Computed values

DFT (r2SCAN) run on Ga4MgYb in No. 187, (11-20) facet, thickness t = 6.5 Å (remark: doubtful: the cells may differ in a second way, such as a distortion that only some of them made, so their differences needn't come from the stated change) finished: E_vac − EF = 4.09 eV